Computed values

Q: What does DFT-r2SCAN give for Ag6MgF12 (R-3)?
A: The average phonon frequency of the Ag atoms is 120 cm⁻¹, the average phonon frequency of the Mg atoms is 329 cm⁻¹ and the average phonon frequency of the F atoms is 226 cm⁻¹.

Q: What does DFT-r2SCAN give for Ba<sub>3</sub>MgTaNbO<sub>9</sub> (P3m1)?
A: The average phonon frequency of the Ba atoms is 110 cm⁻¹, the average phonon frequency of the Mg atoms is 304 cm⁻¹, the average phonon frequency of the Ta atoms is 181 cm⁻¹, the average phonon frequency of the Nb atoms is 257 cm⁻¹ and the average phonon frequency of the O atoms is 399 cm⁻¹.

Task: estimate the r2SCAN+rVV10 result for K<sub>4</sub>BeAs<sub>2</sub> (R-3m).
Answer: average phonon frequency of the K atoms 102 cm⁻¹, average phonon frequency of the Be atoms 455 cm⁻¹ and average phonon frequency of the As atoms 113 cm⁻¹

Task: estimate the DFT-r2SCAN result for RuSi<sub>4</sub>P<sub>4</sub> (P1).
Answer: average phonon frequency of the Ru atoms 210 cm⁻¹, average phonon frequency of the Si atoms 350 cm⁻¹ and average phonon frequency of the P atoms 338 cm⁻¹

Q: What does DFT-r2SCAN give for Zn<sub>4</sub>P<sub>6</sub>ON<sub>12</sub> (I-43m)?
A: The average phonon frequency of the Zn atoms is 174 cm⁻¹, the average phonon frequency of the P atoms is 595 cm⁻¹, the average phonon frequency of the O atoms is 376 cm⁻¹ and the average phonon frequency of the N atoms is 681 cm⁻¹.

Task: estimate the r2SCAN+rVV10 result for Pb<sub>2</sub>Cu<sub>3</sub>O<sub>2</sub>(NO<sub>3</sub>)<sub>2</sub>(SeO<sub>3</sub>)<sub>2</sub> (Cmc2<sub>1</sub>).
Answer: average phonon frequency of the Pb atoms 79 cm⁻¹, average phonon frequency of the Cu atoms 215 cm⁻¹, average phonon frequency of the N atoms 917 cm⁻¹, average phonon frequency of the Se atoms 266 cm⁻¹ and average phonon frequency of the O atoms 446 cm⁻¹

Q: What does r2SCAN+U give for orthorhombic perovskite yttrium cobaltite?
A: The average phonon frequency of the Y atoms is 193 cm⁻¹, the average phonon frequency of the Co atoms is 326 cm⁻¹ and the average phonon frequency of the O atoms is 466 cm⁻¹.

Q: What does r2SCAN+U give for CuFeF<sub>6</sub> (R-3)?
A: The average phonon frequency of the Cu atoms is 285 cm⁻¹, the average phonon frequency of the Fe atoms is 281 cm⁻¹ and the average phonon frequency of the F atoms is 309 cm⁻¹.

In experiments on Ag2Se (P212121), the Debye temperature is 141 K (298 K).
Q: What does DFT-r2SCAN give for silver selenide (Ag<sub>2</sub>Se) (Pnma)?
A: The phonon band center is 90 cm⁻¹, the Debye temperature Θ<sub>D</sub> based on the mean phonon frequency ⟨ω⟩ is 172 K, the widest phononic band gap is 0 cm⁻¹, the zero-point energy correction is 16.7 meV atom⁻¹ and the mass-specific isochoric heat capacity at 298 K is 0.249 kJ/(kg K).

Q: What does DFT-r2SCAN give for beta-silicon nitride (P6<sub>3</sub>/m)?
A: The average phonon frequency of the Si atoms is 541 cm⁻¹ and the average phonon frequency of the N atoms is 688 cm⁻¹.

Q: What does DFT-r2SCAN give for olivine-type Mg<sub>2</sub>SnS<sub>4</sub>?
A: The average phonon frequency of the Mg atoms is 213 cm⁻¹, the average phonon frequency of the Sn atoms is 151 cm⁻¹ and the average phonon frequency of the S atoms is 238 cm⁻¹.

Q: What does r2SCAN+rVV10 give for Ga<sub>2</sub>Se<sub>2</sub>S (Imm2)?
A: The average phonon frequency of the Ga atoms is 178 cm⁻¹, the average phonon frequency of the Se atoms is 157 cm⁻¹ and the average phonon frequency of the S atoms is 244 cm⁻¹.

Task: estimate the r2SCAN+rVV10 result for Cs<sub>2</sub>IrOCl<sub>5</sub> (Cmcm).
Answer: average phonon frequency of the Cs atoms 59 cm⁻¹, average phonon frequency of the Ir atoms 147 cm⁻¹, average phonon frequency of the O atoms 395 cm⁻¹ and average phonon frequency of the Cl atoms 182 cm⁻¹

Q: What does r2SCAN+rVV10 give for Ca<sub>2</sub>Al<sub>2</sub>Se<sub>5</sub> (P-3m1)?
A: The average phonon frequency of the Ca atoms is 199 cm⁻¹, the average phonon frequency of the Al atoms is 289 cm⁻¹ and the average phonon frequency of the Se atoms is 137 cm⁻¹.

Task: estimate the DFT-r2SCAN result for L12 ScIr<sub>3</sub>.
Answer: average phonon frequency of the Sc atoms 239 cm⁻¹ and average phonon frequency of the Ir atoms 120 cm⁻¹

Q: What does DFT-r2SCAN give for CoScTe (F-43m)?
A: The average phonon frequency of the Co atoms is 191 cm⁻¹, the average phonon frequency of the Sc atoms is 230 cm⁻¹ and the average phonon frequency of the Te atoms is 147 cm⁻¹.

Q: What does r2SCAN+U give for BiMnO(PO<sub>4</sub>) (P2<sub>1</sub>/c)?
A: The average phonon frequency of the Bi atoms is 106 cm⁻¹, the average phonon frequency of the Mn atoms is 189 cm⁻¹, the average phonon frequency of the P atoms is 629 cm⁻¹ and the average phonon frequency of the O atoms is 464 cm⁻¹.

Task: estimate the r2SCAN+rVV10 result for half-Heusler LiMgBi (F-43m).
Answer: average phonon frequency of the Li atoms 260 cm⁻¹, average phonon frequency of the Mg atoms 203 cm⁻¹ and average phonon frequency of the Bi atoms 73 cm⁻¹

Task: estimate the DFT-r2SCAN result for Cs2ThF6 (cesium thorium fluoride) (Immm).
Answer: average phonon frequency of the Cs atoms 67 cm⁻¹, average phonon frequency of the Th atoms 126 cm⁻¹ and average phonon frequency of the F atoms 239 cm⁻¹

Q: What does DFT-r2SCAN give for barium indate (Ba<sub>2</sub>In<sub>2</sub>O<sub>5</sub>) (C2/m)?
A: The average phonon frequency of the Ba atoms is 100 cm⁻¹, the average phonon frequency of the In atoms is 170 cm⁻¹ and the average phonon frequency of the O atoms is 349 cm⁻¹.

Q: What does r2SCAN+rVV10 give for Cd<sub>2</sub>SnSiAs<sub>4</sub> (I-4)?
A: The average phonon frequency of the Cd atoms is 100 cm⁻¹, the average phonon frequency of the Sn atoms is 135 cm⁻¹, the average phonon frequency of the Si atoms is 331 cm⁻¹ and the average phonon frequency of the As atoms is 172 cm⁻¹.

Task: estimate the DFT-r2SCAN result for Ca<sub>2</sub>ZnAsP (Cmc2<sub>1</sub>).
Answer: average phonon frequency of the Ca atoms 177 cm⁻¹, average phonon frequency of the Zn atoms 134 cm⁻¹, average phonon frequency of the As atoms 149 cm⁻¹ and average phonon frequency of the P atoms 243 cm⁻¹

Q: What does DFT-r2SCAN give for Sr<sub>2</sub>YAlS<sub>5</sub> (Cmc2<sub>1</sub>)?
A: The average phonon frequency of the Sr atoms is 109 cm⁻¹, the average phonon frequency of the Y atoms is 154 cm⁻¹, the average phonon frequency of the Al atoms is 320 cm⁻¹ and the average phonon frequency of the S atoms is 228 cm⁻¹.

Task: estimate the DFT-r2SCAN result for Ca<sub>2</sub>MnGaS<sub>5</sub> (Cmc2<sub>1</sub>).
Answer: average phonon frequency of the Ca atoms 164 cm⁻¹, average phonon frequency of the Mn atoms 182 cm⁻¹, average phonon frequency of the Ga atoms 183 cm⁻¹ and average phonon frequency of the S atoms 230 cm⁻¹

Task: estimate the DFT-r2SCAN result for Pd2ZrIn (Fm-3m).
Answer: average phonon frequency of the Pd atoms 89 cm⁻¹, average phonon frequency of the Zr atoms 149 cm⁻¹ and average phonon frequency of the In atoms 125 cm⁻¹

Task: estimate the DFT-r2SCAN result for Ti<sub>5</sub>Ge<sub>4</sub> (Pnma).
Answer: average phonon frequency of the Ti atoms 231 cm⁻¹ and average phonon frequency of the Ge atoms 188 cm⁻¹

Q: What does DFT-r2SCAN give for CuCoGeS<sub>4</sub> (Imma)?
A: The average phonon frequency of the Cu atoms is 138 cm⁻¹, the average phonon frequency of the Co atoms is 257 cm⁻¹, the average phonon frequency of the Ge atoms is 186 cm⁻¹ and the average phonon frequency of the S atoms is 298 cm⁻¹.

Q: What does r2SCAN+U give for Co<sub>3</sub>Cr<sub>4</sub>(PO<sub>4</sub>)<sub>6</sub> (P-1)?
A: The average phonon frequency of the Co atoms is 198 cm⁻¹, the average phonon frequency of the Cr atoms is 317 cm⁻¹, the average phonon frequency of the P atoms is 645 cm⁻¹ and the average phonon frequency of the O atoms is 534 cm⁻¹.

Task: estimate the r2SCAN+U result for MnInGaF<sub>6</sub> (P312).
Answer: average phonon frequency of the Mn atoms 197 cm⁻¹, average phonon frequency of the In atoms 52 cm⁻¹, average phonon frequency of the Ga atoms 248 cm⁻¹ and average phonon frequency of the F atoms 279 cm⁻¹

Task: estimate the DFT-r2SCAN result for Li<sub>3</sub>RhH<sub>4</sub> (Cmcm).
Answer: average phonon frequency of the Li atoms 315 cm⁻¹, average phonon frequency of the Rh atoms 142 cm⁻¹ and average phonon frequency of the H atoms 1086 cm⁻¹

Q: What does DFT-r2SCAN give for La<sub>4</sub>NS<sub>3</sub>Cl<sub>3</sub> (P6<sub>3</sub>mc)?
A: The average phonon frequency of the La atoms is 112 cm⁻¹, the average phonon frequency of the N atoms is 432 cm⁻¹, the average phonon frequency of the S atoms is 203 cm⁻¹ and the average phonon frequency of the Cl atoms is 150 cm⁻¹.

Q: What does r2SCAN+rVV10 give for Ag2MgSnTe4 (I-4)?
A: The average phonon frequency of the Ag atoms is 77 cm⁻¹, the average phonon frequency of the Mg atoms is 229 cm⁻¹, the average phonon frequency of the Sn atoms is 129 cm⁻¹ and the average phonon frequency of the Te atoms is 103 cm⁻¹.